At the DFT (r2SCAN) level, NbSbO<sub>4</sub> [#8] shows a splitting of the top two valence bands of 0.74 eV. According to DFT (r2SCAN), Dy4O4Se3 [Amm2] has a splitting of the top two valence bands of 0.21 eV.